Q: What does ωB97M-V//r2SCAN+rVV10 give for the reaction ZrCl* + F* + SiCl4(g) → ZrCl2* + SiFCl3(g) at the added Zr atom (originally bonded to 6 F) on β-phase ZrF₄(100) with a single added ZrF₄ unit (cell area 1.54 nm²) (remark: not checked against measurements)?
A: The ΔE_uptake of the ligand is -0.22 eV.

Q: What does r2SCAN give for the Rh_Zr defect in monoclinic ZrO₂ (global-minimum configuration found for each charge state) (remark: not checked against measurements)?
A: The charge-state -3 relaxation volume, Fermi level pinned to the valence band edge is 8.0 Å^3, the relaxation volume ΔV_rel of the -3 charge state, Fermi energy at the conduction band edge is 7.6 Å^3, the slope of defect formation energy vs. (001) biaxial tensile strain, charge state -3, Fermi level at VBM is -249 meV/% and the dE^f/dε under [100] uniaxial tension, charge state -3, E_F = E_V is -138 meV/%.

Q: What does HSE06 ΔSCF on r2SCAN+rVV10 geometries give for a surface Hf atom (bonded to 6 O, and to N of the adsorbate; 1.7 Å below the adsorbate-free surface's top heavy atom) beside the adsorbed product of the step O-Hf(NEtMe)3* + H2O → O-Hf(NEtMe)2(OH)* + HNEtMe (earlier: Hf(NEtMe)4 binds at O-H and loses NEtMe as HNEtMe) on monoclinic HfO₂(1̄11) hydroxylated to 2.3 bridged and 2.3 terminal OH groups/nm² (coverage = 0.76/nm2) (remark: its lab check passed, but had no case like this; its calibration, in a metal, may not carry over; the product may have lower forms; less sure for a transition metal in a compound)?
A: The Hf 4f7/2 core-level binding energy (CLBE, from the surface's pre-adsorption vacuum level, aligned to one measured peak) is 21.40 eV.

Task: estimate the rev-vdW-DF2//r2SCAN+rVV10 result for the reaction SiH2Cl2(g) → SiHCl2* + H* (dissociative adsorption) at the two atoms of one dimer (bare Ge and bare Ge) on otherwise H-saturated Ge(001)(2×1) (surface supercell of 2.56 nm²) (remark: not checked against measurements).
Answer: adsorption energy before reaction (negative if bound) -0.40 eV and energy of reaction, from isolated reactants to product -1.41 eV

Q: What does scalar-relativistic PBE0 give for the cadmium–thallium neutral-atom pair in isolation (lowest-energy electronic solution found, vs. two non-interacting atoms) (remark: not checked against measurements; lacks spin-orbit coupling, which matters here)?
A: The interaction energy at a separation of 1.2 Å is 143.1 eV, the interaction energy at a separation of 1.3 Å is 93.79 eV, the interaction energy at a separation of 1.4 Å is 61.62 eV, the interaction energy at a separation of 1.5 Å is 40.75 eV, the interaction energy at a separation of 1.6 Å is 26.92 eV and the interaction energy at a separation of 1.8 Å is 11.68 eV.

Q: What does r2SCAN+rVV10 give for the reaction Si-O + H2O → Si-OH + H-O of one molecule with one Si-O bond in amorphous Na₂Si₂O₅ network (at one 1.57 Å bond picked for a low transition state, with the attacked Si bonded to 4 O, and the leaving O to 1 Si and 3 Na at angles of 92°, 100° and 147° to the bond, before the molecule comes) (remark: a learned potential made the glass)?
A: The QTAIM charge of the attacked Si center is 3.22 e and the QTAIM charge of the leaving O atom is -1.61 e.

Q: What does ωB97M-V//ωB97X-D3(BJ) give for the gas-phase dissociative ionization e⁻ + TiCp(NMe2)3 → Ti(NMe2)3 + Cp⁺ + 2 e⁻ (remark: not checked against measurements)?
A: The minimum energy thermochemically required for the reaction at 0 K is 11.59 eV.

Task: estimate the r2SCAN+rVV10 result for a free-standing rock-salt (Fm-3m) MgO(110) slab with 10 cation layers (equilibrium in-plane lattice, per-area values based on the as-cut area, adsorbate-free) (remark: not checked against measurements).
Answer: average nearest-neighbour bond length in cation plane 1 counted inwards from the surface (mean of upper and lower faces) 2.027 Å, average nearest-neighbour bond length in cation plane 2 counted inwards from the surface (mean of upper and lower faces) 2.071 Å, average nearest-neighbour bond length in cation plane 3 counted inwards from the surface (mean of upper and lower faces) 2.090 Å, average nearest-neighbour bond length in cation plane 4 counted inwards from the surface (mean of upper and lower faces) 2.087 Å and average nearest-neighbour bond length in cation plane 5 counted inwards from the surface (mean of upper and lower faces) 2.088 Å

Task: estimate the RPBE on rescaled r2SCAN geometries result for interstitial H paired with Mo substituting for Cu in Cu (space group Fm3̄m) (supercell of 108 sites, pair distance 3.22 Å, 3 shared host neighbours, H with 6 neighbouring Cu) (remark: not checked against measurements).
Answer: E_b (positive if bound) -0.102 eV

Task: estimate the CCSD(T)//PBE0-D3(BJ) result for the gas-phase reaction V(NtBu)I3 → V(NtBu)I2 + I (remark: the program warned about an electronic state).
Answer: BDE_298 221.8 kJ/mol

Q: What does r2SCAN give for an In atom (neighbours O at 2.06, 2.08, 2.08, 2.18 and 2.22 Å; nearest metal Zn at 2.94 Å; 6.5 Å from the defect) at an O vacancy holding one H (charge 0; as H on metal; the missing O was bonded to 1 In and 2 Zn; nearest metals Zn at 1.8 Å, In at 2.2 Å, Zn at 2.5 Å, Zn at 2.8 Å and Zn at 3.0 Å) in a-InGaZnO (In:Ga:Zn = 1:3:6) (remark: a learned potential made the glass; it may ionize in a larger cell; this form is never the stable one in HSE06)?
A: The atomic s spin population ρ_s in the PAW sphere is 0.004 electrons, the spin-up minus spin-down p occupancy of the atom's PAW sphere is 0.000 electrons and the atomic d spin population ρ_d within the PAW radius is 0.000 electrons.

Q: What does HSE06 on r2SCAN+rVV10 geometries give for wurtzite AlN with Ca on 8.33% of the cation sites and Ti on 8.33% of the cation sites (stress-free, one quasi-random Al40Ca4Ti4N48 cell, uniform polarization reversal through the layered hexagonal structure)?
A: The calculated band gap (at the transition state) is 2.39 eV.

Task: estimate the harmonic transition-state theory on r2SCAN+rVV10//rev-vdW-DF2 result for the reaction SiH* → H* + Si* on Sc/Si-terminated ScSi(010) (axes c < a < b) (remark: the same calculation in rev-vdW-DF2 missed its lab check on barriers; the program warned about an electronic state).
Answer: log10 of the forward rate constant in s⁻¹ at 200 °C 8.8, log10 of the forward rate constant in s⁻¹ at 300 °C 9.5, log10 of the forward rate constant in s⁻¹ at 400 °C 10.1 and log10 of the reverse rate constant in s⁻¹ at 300 °C, per site at unit coverages 7.4

Q: What does r2SCAN give for interstitial F next to interstitial H in CaF2 (space group Fm-3m) (charge 0) (remark: such values missed their lab check, which had only other elements)?
A: The initial-state shift in F 1s core-electron binding energy (ΔCEBE) from its perfect-crystal value, for a single atom 0.5 Å from the defect center is 1.47 eV, the initial-state shift in F 1s core-electron binding energy (ΔCEBE) from its perfect-crystal value, for a single atom 1.8 Å from the defect center is 1.13 eV, the initial-state E_B(defective) − E_B(pristine) for F 1s, averaged over 3 atoms 2.3 Å from the defect center is -0.06 eV, the initial-state E_B(defective) − E_B(pristine) for Ca 2p, averaged over 3 atoms 2.6 Å from the defect center is 0.27 eV, the initial-state E_B(defective) − E_B(pristine) for F 1s, averaged over 3 atoms 2.7 Å from the defect center is -0.05 eV and the initial-state shift in F 1s core-electron binding energy (ΔCEBE) from its perfect-crystal value, for a single atom 2.9 Å from the defect center is -0.09 eV.

Task: estimate the ωB97M-V/SMD//B3LYP-D4 result for the aqueous cleavage of the Si-N bond of Si(SiH3)2(NH2)-NHSiH3 (a cluster model of silicon-rich nitride) by acid hydrolysis with H3O⁺ (associative pathway, 3 additional explicit waters, etchant concentration 1 mol/L) (remark: this method missed its lab check; no saddle was found, so a constrained structure stands in for it).
Answer: Gibbs free energy change from the isolated reactants to transition state 3 (silicon–nitrogen bond scission) at 25 °C -15.8 kJ/mol

Q: What does ωB97M-V//r2SCAN+rVV10 give for the reaction O-H* + AlMe2(OiPr) → O-AlMe(OiPr)* + CH4 (AlMe2(OiPr) = isopropoxodimethylaluminium) at a full inhibitor layer of acetic acid (bound by AcOH + OH* → C2H3O2* + H2O; 3.4 per nm²) on amorphous SiO₂ surface with an OH density of 4.1 nm⁻² (supercell area of 1.45 nm²) (remark: not checked against measurements; one patch of a glass that a learned potential made; the slab has a lower form)?
A: The adsorbed-product state energy with respect to the isolated reactants is -2.64 eV.

Task: estimate the HSE06 result for an O vacancy with 2 N in place of 2 O beside it near the interface of amorphous Al2O3 on amorphous InGaZnO4 (2.4 Å into the amorphous InGaZnO4 from interface 1) (remark: one site in one model; a nearby site is lower; a lower state of another sort isn't counted; a lower structure may be missing; the defect moves or rebonds away from this site; includes a wider rearrangement of the stack; not checked against measurements).
Answer: ΔE_pass vs. gas-phase N₂ and O₂ molecules, negative if exothermic, E_F at the mid-gap of a-InGaZnO₄ 3.96 eV

Q: What does HSE06+rVV10 on r2SCAN+rVV10 geometries give for W (single atom) / free-standing pristine hexagonal SiO₂ bilayer (adsorption configuration, supercell of 84 atoms excluding the adatom)?
A: The HOMO energy referenced to vacuum at the atom-bearing face is -4.76 eV and the ε_LUMO relative to E_vac on the atom's side is -2.58 eV.

Q: What does LC-ωPBE-D3(BJ)/SMD//B3LYP-D4 give for the aqueous cleavage of the Sc-O bond of ScF2(H2O)-OSc(OH)2(H2O) (a cluster model of Sc2O3) by OH⁻ (3 further explicit waters, etchant at 1 mol/L, hydrolysis) (remark: this method missed its lab check; the metal has fewer neighbors than in many solids, so may react far more easily than its film; the metal may hold too few waters; ωB97M-V's barriers on metals are below measured ones; forms with a further bridge, which can be much lower, were left out)?
A: The Δ‡G at 25 °C (greatest increase from the reactants or any preceding local minimum) is 51.6 kJ/mol and the log₁₀(k_TST/s⁻¹) per bond (25 °C, [etchant] = 1 M) is 3.8.

Q: What does a mean-field microkinetic model on r2SCAN+rVV10//rev-vdW-DF2 (worse than guessing on published processes) give for three-step thermal ALD of Rh on the Rh(111) surface with sequential RhH(PF₃)₄, O₃ and H₂ exposures (doses: 10 Pa for 2 s then 100 Pa for 10 s then 100 Pa for 10 s, with 5 s purges) (remark: this model missed its lab check; the slab's lower magnetic state isn't used; self-limited growth; the precursor alone deposits more if its residues can form a compound; growth that counts as self-limited may still rise with the dose)?
A: The net Rh growth per cycle at 300 °C is 0.92 atoms/nm².

Q: What does HSE06 give for wurtzite AlN with Sc on 27.1% of the cation sites (stress-free, one quasi-random Al35Sc13N48 cell)?
A: The static relative permittivity ε_r normal to c at constant strain is 8.97 and the static dielectric constant along c at fixed strain is 11.95.

Task: estimate the r2SCAN result for α′-Ag₃In (space group Pm3̄m) (DFT-r2SCAN optimised crystal structure).
Answer: ρλ at constant λ 9.11 ×10⁻¹⁶ Ω m²

Task: estimate the r2SCAN result for polar orthorhombic Hf₀.₅Zr₀.₅O₂ (space group 29) with cation-site Sr at 3.12% and compensating O vacancies on 1.56% of the O sublattice ((001)-oriented film at -2% biaxial strain, single Zr₁₆Hf₁₅SrO₆₃ special quasirandom structure) (remark: not checked against measurements).
Answer: mean static dielectric constant at fixed strain 22.2, ε_⊥ (static, normal to the film plane, fixed strain) 24.5, mean high-frequency relative permittivity 4.83, ε_aa(0) at fixed strain, a being the long axis 19.4, static relative permittivity ε_r along the b axis at constant strain 22.6 and ε_33^S (static, polar axis c) 24.5

Task: estimate the PBE0-D3(BJ) on r2SCAN+rVV10 geometries result for the reaction Al-O + H2O → Al-OH + H-O of one molecule with one Al-O bond in amorphous HfAl₂O₅ network (one site chosen for a low-lying TS, bond length 1.71 Å, attacked Al neighbors: 4 O, leaving O neighbors: 2 Al + 1 Hf, angles to the bond: 123°, 128°) (remark: not checked against measurements; a learned potential made the glass; other bonds change too; the search is unsure in glasses with a metal).
Answer: ΔE(free molecule + empty glass → pre-reaction complex) -0.39 eV